Q: What does HSE06 give for N substituting for O, with H added, near the a-Al2O3/a-InGaZnO4 interface (2.7 Å into the amorphous InGaZnO4 from interface 2) (remark: one site in one model; the defect moves or rebonds away from this site; an unsure charge correction; the passivant doesn't stay bonded at the defect; a nearby site is lower; a lower state of another sort isn't counted; includes a wider rearrangement of the stack; not checked against measurements)?
A: The EB, positive when bound, relative to interstitial H 4.7 Å deep in amorphous InGaZnO4, EF = E_VBM of amorphous InGaZnO4 is -0.84 eV and the Eb (positive if bound) vs. interstitial H 4.7 Å into amorphous InGaZnO4, EF at mid-gap of amorphous InGaZnO4 is -0.84 eV.